Computed values

At the derived from G0W0 from r2SCAN level, MgGeAs2 (space group I-42d) (start: r²SCAN) shows a calculated absolute difference between the G0W0 band gap and 1.7 eV of 0.01 eV.